First-principles data

When intermetallic Sc2Re3Al in #194 is calculated with r2SCAN, the Sc-3d N(EF) per eV per Sc atom is 0.67, the Re-5d N(EF) per eV per Re atom is 0.45 and the Al-3p N(EF) per eV per Al atom is 0.32.
When intermetallic BaRhIn in #198 is calculated with r2SCAN, the Ba-5d N(EF) per eV per Ba atom is 0.36, the Rh-4d N(EF) per eV per Rh atom is 0.42, the In-5s N(EF) per eV per In atom is 0.072 and the In-5p N(EF) per eV per In atom is 0.58.
We ran r2SCAN on intermetallic Mg4Ni2In3 in #12 and found that its Ni-3d N(EF) per eV per Ni atom is 0.35, its In-5s N(EF) per eV per In atom is 0.048 and its In-5p N(EF) per eV per In atom is 0.38.
We ran r2SCAN on La4Ag3Ga in P4/mmm and found that its La-5d N(EF) per eV per La atom is 0.96, its La-4f N(EF) per eV per La atom is 0.099, its Ag-4d N(EF) per eV per Ag atom is 0.059, its Ga-4s N(EF) per eV per Ga atom is 0.029 and its Ga-4p N(EF) per eV per Ga atom is 0.31.